Computed values

Bi4Te3S3 (space group R3m)
functional: r²SCAN+rVV10
mean energy of the filled tellurium 5p states measured from the valence band edge: -2.09 eV
S 3p electron count per atom (filled states): 4.7
mean energy of the filled sulfur 3p states measured from the valence band edge: -2.67 eV

Cs3UI6 (space group #84)
functional: r²SCAN+U
mean energy of the filled iodine 5p states measured from the valence band edge: -2.40 eV

BiCdSe2Br (space group #62)
functional: r²SCAN+rVV10
mean energy of the filled selenium 4p states measured from the valence band edge: -1.98 eV
Br 4p electron count per atom (filled states): 5.6
mean energy of the filled bromine 4p states measured from the valence band edge: -2.17 eV

Tl2MnCl6 (space group #225)
functional: r²SCAN+U+rVV10
mean energy of the filled chlorine 3p states measured from the valence band edge: -1.91 eV

RbFePuSe3 (space group #11)
functional: r²SCAN+rVV10
mean energy of the filled plutonium 5f states measured from the valence band edge: -0.80 eV
Se 4p electron count per atom (filled states): 4.7
mean energy of the filled selenium 4p states measured from the valence band edge: -2.78 eV

CsAgAl2Cl8 (space group #147)
functional: r²SCAN+rVV10
mean energy of the filled chlorine 3p states measured from the valence band edge: -2.41 eV

NaMnInBr4 (space group #11)
functional: r²SCAN+U+rVV10
mean energy of the filled bromine 4p states measured from the valence band edge: -2.20 eV

RbCoHfS3 (space group #11)
functional: DFT-r2SCAN
mean energy of the filled sulfur 3p states measured from the valence band edge: -3.77 eV

Rb4NaTl3I8 (space group R-3m)
functional: r²SCAN+rVV10
mean energy of the filled iodine 5p states measured from the valence band edge: -1.10 eV

C10H24Br2GeP2 (space group C2/c)
functional: r²SCAN+rVV10
mean energy of the filled hydrogen 1s states measured from the valence band edge: -5.49 eV
Br 4p electron count per atom (filled states): 5.6
mean energy of the filled bromine 4p states measured from the valence band edge: -1.12 eV

Cs2PaSI5 (space group #107)
functional: r²SCAN+rVV10
mean energy of the filled sulfur 3p states measured from the valence band edge: -0.85 eV
I 5p electron count per atom (filled states): 5.3
mean energy of the filled iodine 5p states measured from the valence band edge: -1.52 eV

RbCuUTe3 (space group #63)
functional: r²SCAN+rVV10
mean energy of the filled uranium 5f states measured from the valence band edge: -0.51 eV
Te 5s electron count per atom (filled states): 1.7
mean energy of the filled tellurium 5s states measured from the valence band edge: -10.61 eV
Te 5p electron count per atom (filled states): 4.6
mean energy of the filled tellurium 5p states measured from the valence band edge: -2.20 eV

LaRhSe3 (space group #62)
functional: DFT-r2SCAN
mean energy of the filled selenium 4p states measured from the valence band edge: -3.42 eV

RbYCdCl6 (space group #163)
functional: r²SCAN+rVV10
mean energy of the filled chlorine 3p states measured from the valence band edge: -1.05 eV

LaBiTe (space group #62)
functional: r²SCAN+rVV10
mean energy of the filled bismuth 6p states measured from the valence band edge: -2.33 eV
Te 5s electron count per atom (filled states): 1.7
mean energy of the filled tellurium 5s states measured from the valence band edge: -10.98 eV
Te 5p electron count per atom (filled states): 4.5
mean energy of the filled tellurium 5p states measured from the valence band edge: -2.59 eV

ErTeI (space group #59)
functional: r²SCAN+rVV10
mean energy of the filled iodine 5p states measured from the valence band edge: -2.30 eV

AcMn2I8 (space group #12)
functional: r²SCAN+U+rVV10
mean energy of the filled iodine 5p states measured from the valence band edge: -1.42 eV

Rb2Cu2PuS4 (space group C2/m)
functional: DFT-r2SCAN
mean energy of the filled plutonium 5f states measured from the valence band edge: -1.43 eV
S 3p electron count per atom (filled states): 4.8
mean energy of the filled sulfur 3p states measured from the valence band edge: -3.05 eV

PbCdInCl5 (space group #15)
functional: r²SCAN+rVV10
mean energy of the filled indium 5s states measured from the valence band edge: -1.65 eV
In 5p electron count per atom (filled states): 0.7
Cl 3p electron count per atom (filled states): 5.5
mean energy of the filled chlorine 3p states measured from the valence band edge: -2.34 eV

Rb3LaBr6 (space group #14)
functional: r²SCAN+rVV10
mean energy of the filled bromine 4p states measured from the valence band edge: -0.70 eV

RbCaPuCl6 (space group P-31c)
functional: r²SCAN+U
mean energy of the filled chlorine 3p states measured from the valence band edge: -2.69 eV

Sr2GeAs2 (space group #14)
functional: r²SCAN+rVV10
mean energy of the filled arsenic 4p states measured from the valence band edge: -1.85 eV

MnSn2S3 (space group #62)
functional: r²SCAN+rVV10
mean energy of the filled sulfur 3p states measured from the valence band edge: -3.54 eV

thallium cadmium triiodide (TlCdI3) (space group #62)
functional: r²SCAN+rVV10
mean energy of the filled iodine 5p states measured from the valence band edge: -1.59 eV

Cs2KYbBr6 (space group #225)
functional: r²SCAN+rVV10
mean energy of the filled ytterbium 4f states measured from the valence band edge: -1.59 eV
Br 4p electron count per atom (filled states): 5.5
mean energy of the filled bromine 4p states measured from the valence band edge: -1.01 eV

LaAgGe2S6 (space group #15)
functional: DFT-r2SCAN
mean energy of the filled germanium 4s states measured from the valence band edge: -10.17 eV
Ge 4p electron count per atom (filled states): 2.1
S 3p electron count per atom (filled states): 4.6
mean energy of the filled sulfur 3p states measured from the valence band edge: -2.42 eV

Cs3TlTe4 (space group #71)
functional: r²SCAN+rVV10
mean energy of the filled tellurium 5s states measured from the valence band edge: -10.37 eV
Te 5p electron count per atom (filled states): 4.6
mean energy of the filled tellurium 5p states measured from the valence band edge: -1.63 eV

TlAgSe (space group #62)
functional: DFT-r2SCAN
mean energy of the filled selenium 4p states measured from the valence band edge: -2.34 eV

NiGaV3Se8 (space group #160)
functional: DFT-r2SCAN
mean energy of the filled vanadium 3d states measured from the valence band edge: -2.34 eV
Se 4p electron count per atom (filled states): 4.5
mean energy of the filled selenium 4p states measured from the valence band edge: -3.42 eV

BaMnPuSe4 (space group P21/m)
functional: r²SCAN+rVV10
mean energy of the filled plutonium 5f states measured from the valence band edge: -0.72 eV
Se 4p electron count per atom (filled states): 4.8
mean energy of the filled selenium 4p states measured from the valence band edge: -2.49 eV

Ra3ThTe7 (space group #44)
functional: r²SCAN+rVV10
mean energy of the filled tellurium 5p states measured from the valence band edge: -1.65 eV

C6H16Cl2P2Sn (space group P-1)
functional: r²SCAN+rVV10
mean energy of the filled hydrogen 1s states measured from the valence band edge: -5.56 eV
Cl 3p electron count per atom (filled states): 5.6
mean energy of the filled chlorine 3p states measured from the valence band edge: -1.73 eV